| Crystal | Space group | Method | Result |
|---|---|---|---|
| Li-Pt-Sn compound LiPt₂Sn₃ | P6₃/mmc | r2SCAN meta-GGA | ρ 10.93 g/cm³; ΔE vs. competing phases 113 meV per atom; cohesive energy 4.26 eV atom⁻¹; DOS at E_F 0.32 per eV per atom |
| TiNiSb | P63mc | r²SCAN+rVV10 | ρ 7.51 g/cm³; cohesive energy 4.76 eV atom⁻¹; DOS at E_F 0.422 per eV per atom |
| BeNiO₂ (beryllium nickel oxide) | Fdd2 | r²SCAN+U | ρ 4.75 g/cm³; ΔE vs. competing phases 175 meV per atom |
| Nd₂Cd₃Zn₃Ge₃ (neodymium cadmium zinc germanide) | P6̄2m | r2SCAN meta-GGA | ρ 7.66 g/cm³; ΔE vs. competing phases 22 meV per atom; DOS at E_F 0.12 per eV per atom |